Calculated properties

compound, space group, method, result
LuYO3, Pnma, r2SCAN meta-GGA, electron density of states mass 0.50 m_e; effective density of conduction states at 300 K 8.8e+18 per cm³; distance to the next conduction band 0.55 eV; hole mass 1.6 m_e; hole density of states mass 1.4 m_e; effective density of valence states at 300 K 4.3e+19 per cm³
monoclinic RbK(OH)Cl, No. 11, r2SCAN meta-GGA, electron density of states mass 0.45 m_e; effective density of conduction states at 300 K 7.6e+18 per cm³; distance to the next conduction band 1.58 eV; hole mass 25 m_e; hole density of states mass 31 m_e; effective density of valence states at 300 K 4.4e+21 per cm³
rhombohedral CuRhS2, No. 160, r2SCAN meta-GGA, electron density of states mass 1.7 m_e; effective density of conduction states at 300 K 5.8e+19 per cm³; distance to the next conduction band 1.37 eV; hole mass 2.1 m_e; hole density of states mass 7.5 m_e; effective density of valence states at 300 K 5.1e+20 per cm³
monoclinic CsYSiS4, No. 4, r2SCAN+rVV10, electron density of states mass 2.3 m_e; effective density of conduction states at 300 K 8.8e+19 per cm³; distance to the next conduction band 0.37 eV; hole mass 2.3 m_e; hole density of states mass 4.3 m_e; effective density of valence states at 300 K 2.2e+20 per cm³
SrIn2Se4, Fddd, r2SCAN+rVV10, electron density of states mass 0.24 m_e; effective density of conduction states at 300 K 3e+18 per cm³; distance to the next conduction band 0.43 eV; hole mass 1.1 m_e; hole density of states mass 2.4 m_e; effective density of valence states at 300 K 9.3e+19 per cm³
Er5Mo2O12, C2, r2SCAN+U, electron density of states mass 2.7 m_e; effective density of conduction states at 300 K 1.1e+20 per cm³; distance to the next conduction band of its spin 0.11 eV; hole mass 25 m_e; hole density of states mass 13 m_e; effective density of valence states at 300 K 1.2e+21 per cm³
orthorhombic Bi2TaO5F, No. 29, r2SCAN meta-GGA, electron density of states mass 1.0 m_e; effective density of conduction states at 300 K 2.6e+19 per cm³; distance to the next conduction band 0.02 eV; hole mass 2.7 m_e; hole density of states mass 3.4 m_e; effective density of valence states at 300 K 1.6e+20 per cm³
orthorhombic Ra3USe7, No. 44, r2SCAN+rVV10, electron density of states mass 1.8 m_e; effective density of conduction states at 300 K 6e+19 per cm³; distance to the next conduction band of its spin 0.01 eV; hole mass 4.0 m_e; hole density of states mass 4.7 m_e; effective density of valence states at 300 K 2.5e+20 per cm³